First-principles data

Compound, System, Method, Remark, "Binding energy (positive if bound) relative to interstitial H 7.0 Å into the 4H-SiC, Fermi level at the VBM of 4H-SiC [eV]", "Binding energy (positive if bound) relative to interstitial H 7.0 Å into the 4H-SiC, Fermi level at mid-gap of 4H-SiC [eV]"
H-decorated V_C near the SiO₂/polar-face 4H-SiC interface, "in the 4H-SiC, 3.8 Å away from interface 1 with SiO₂, Si face (0001)", r2SCAN, one site in one model; not checked against measurements, 0.88, 2.72